Simulation summary

| crystal | symmetry | system | method | frequency below which heat is carried in 100 nm grains (50%) [cm-1] | frequency below which heat is carried in 100 nm grains (90%) [cm-1] |
|---|---|---|---|---|---|
| TmCuS2 | Pnma | at 300 K | r²SCAN | 46 | 125 |
| Mg3WN4 | Pmn21 | absolute temperature 600 K | r²SCAN | 101 | 276 |
| Bi2Hg3S2Cl8 | C2/m | absolute temperature 300 K | r2SCAN+rVV10 | 27 | 117 |
| YbAl2S4 | Cccm | at 600 K | r²SCAN | 136 | 330 |
| Cu2HfTe3 | C2/m | at 300 K | r²SCAN | 38 | 73 |
| CsAgUTe3 | Cmcm | absolute temperature 300 K | r2SCAN+rVV10 | 33 | 81 |
| Ce3ZnAlS7 | P63 | at 600 K | r²SCAN | 39 | 109 |
| PtGaTaO6 | P42nm | absolute temperature 600 K | r²SCAN | 87 | 233 |
| BiAlIrO6 | P-31c | at 300 K | r²SCAN | 72 | 292 |
| La2WN4 | Fddd | at 300 K | r²SCAN | 67 | 184 |
| CsBeCrSe3 | Cmcm | at 600 K | r2SCAN+rVV10 | 74 | 161 |
| LiSr2(CN2)I3 | Fd-3m | absolute temperature 300 K | r²SCAN | 32 | 83 |
| Gd2S3-type Sc2O3 | - | absolute temperature 300 K | r²SCAN | 169 | 387 |
| Ba2CaB6O12 | R-3 | absolute temperature 300 K | r²SCAN | 61 | 150 |
| NdTeF | P4/nmm | absolute temperature 300 K | r²SCAN | 69 | 133 |
| LuAlO3 | Pnma | absolute temperature 300 K | r²SCAN | 87 | 396 |
| Er2O2Se | P-3m1 | absolute temperature 600 K | r²SCAN | 92 | 154 |
| Cs2IrBr4Cl2 | I4/mmm | at 300 K | r2SCAN+rVV10 | 27 | 61 |
| CaSnO2S | P4mm | absolute temperature 300 K | r²SCAN | 103 | 318 |
| YMg2Cr3S8 | R-3m | absolute temperature 300 K | r²SCAN | 80 | 220 |
| MnAlF5 | C2/c | at 300 K | r2SCAN+U | 125 | 470 |
| LaInS3 | P21/m | absolute temperature 300 K | r2SCAN+rVV10 | 52 | 144 |
| NbSb3O8 | Pc | at 600 K | r²SCAN | 68 | 329 |
| MgIn2Se4 | R-3m | absolute temperature 600 K | r2SCAN+rVV10 | 49 | 86 |